Calculated properties

Crystal & Case & Method & Remark & Highest Γ-point phonon frequency [cm⁻¹] \\
\hline
Sb₂SeTe₂ & 2D sheet, both in-plane lattice constants changed by +2.4% & PET-MAD-S 1.6 (machine-learned potential) & without LO-TO splitting & 188 \\